First-principles data

* RhCoCu2O4 (space group R-3m, rhombohedral), temperature: 300: Boltzmann equation in PET-MAD, on a structure that the potential relaxed and DFT didn't κC/(κP + κC) at 300 K (phonon BTE, ML potential) 0.0 %, 4-phonon scattering normalised by total scattering for heat-transporting modes at 300 K (phonon Boltzmann equation, MLFF) 13 %, Λ50 at 300 K (phonon BTE, MLIP) 84.2 nm